Compound & System & Theory & Remark & Result \\
\hline
the gas-phase reaction MoO2Br2 + Si(OH)(NH2)3 → MoO2(OSi(NH2)3)Br + HBr & second reactant: a molecular model of a silanol on nitride; surface modeled: silicon nitride & ωB97X-D3(BJ) & the new group bends back onto the metal, which a surface may not allow & new Mo–O bond length in the first product 1.89 Å; Mayer bond order between the newly bonded Mo and O atoms in the first product 0.86; q$_{Hirshfeld}$(Mo) in product 1 0.89 e \\
gaseous MoO3 & name: molybdenum trioxide & ωB97X-D3(BJ) & - & r(Mo-O) (center to ligand) 1.689 Å; angle between two Mo–O bonds 112 ° \\
gaseous Mo(O2CH)2 & name: bis(formato)molybdenum & ωB97X-D3(BJ) & - & r(Mo-O) (center to ligand) 2.167 Å; smallest ∠(O–Mo–O) 61 °; widest O–Mo–O angle 180 ° \\
gaseous MoO2(NMe2) & name: (dimethylamido)dioxomolybdenum & ωB97X-D3(BJ) & - & r(Mo-O) (center to ligand) 1.690 Å; Mo–N separation 1.917 Å; minimum N-Mo-O angle 118 °; maximum N–Mo–O valence angle 119 °; angle between two Mo–O bonds 118 ° \\
gaseous MoO(NMe2)2⁻ & doublet, anion of: bis(dimethylamido)oxomolybdenum & ωB97X-D3(BJ) & - & Mo–O separation 1.700 Å; shortest center-to-ligand Mo-N distance 2.006 Å; longest Mo–N distance from the central atom to a ligand 2.017 Å; angle between two Mo–N bonds 114 °; minimum N-Mo-O angle 120 °; maximum N–Mo–O valence angle 124 ° \\
gaseous MoO2F2 & - & PBE0-D3(BJ) & - & d(Mo-O), centre to ligand 1.660 Å; d(Mo-F), centre to ligand 1.838 Å; intrinsic atomic orbital charge on the central Mo 1.96 e; Bader charge of the central Mo atom 2.80 e \\
the gas-phase ligand exchange MoO2(acac)2 + AlH3 → MoH(O)2(acac) + AlH2(acac) & acac: acetylacetonate & ωB97X-D3(BJ) & - & length of the first reactant's molybdenum–oxygen bond undergoing reaction 2.00 Å; Mayer's bond order for the reacting molybdenum-oxygen bond in the first-listed reactant 0.95; Hirshfeld charge q_Mo in reactant 1 0.93 e; Al–H interatomic distance for the bond undergoing reaction in the second reactant 1.59 Å; MBO(Al–H) for the reacting bond in the second reactant 0.95; Hirshfeld atomic charge q(Al) in the second reactant 0.49 e \\
gaseous MoO2(NMe2)⁻ & singlet, anion of: (dimethylamido)dioxomolybdenum & ωB97X-D3(BJ) & - & r(Mo-O) (center to ligand) 1.722 Å; Mo–N separation 1.966 Å; nitrogen–molybdenum–oxygen angle 120 °; angle between two Mo–O bonds 121 ° \\
third transition state in the aqueous cleavage of the Mo-O bond of MoO2(OH)-OMoO2OH (a cluster model of MoO3) by HO2⁻ (keeping its O-O bond) & 3 further explicit waters, etchant at 1 mol/L, a path on which the metal first binds the new group; at this point: Mo-O breaks & B3LYP-D4/C-PCM & the vibrations don't confirm a saddle & Mo–O(leaving group) distance 2.699 Å; absolute value of the imaginary frequency 22 cm-1 \\
second intermediate in the aqueous cleavage of the Mo-O bond of MoO2(OH)-OMoO2OH (a cluster model of MoO3) by two HF & 3 further explicit waters, etchant at 1 mol/L, its parts already together, a path on which the metal first binds the new group; at this point: with the bond whole and a new group other than water on the metal & B3LYP-D4/C-PCM & - & Mo–O(leaving group) distance 1.983 Å \\
gaseous MoOF4⁺ & doublet, cation of: tetrafluorooxomolybdenum & ωB97X-D3(BJ) & - & Mo–O separation 1.613 Å; shortest center-to-ligand Mo-F distance 1.773 Å; longest Mo–F distance from the central atom to a ligand 2.715 Å; smallest ∠(F–Mo–F) 72 °; widest F–Mo–F angle 114 °; minimum F-Mo-O angle 105 ° \\
gaseous MoO2Cl2(py) & py: pyridine & PBE0-D3(BJ) & - & d(Mo-O), centre to ligand 1.673 Å; shortest centre–ligand Mo–Cl bond length 2.282 Å; max. Mo-Cl bond length (central atom to ligand) 2.325 Å; d(Mo-N), centre to ligand 2.301 Å; intrinsic atomic orbital charge on the central Mo 1.59 e; Bader charge of the central Mo atom 2.54 e \\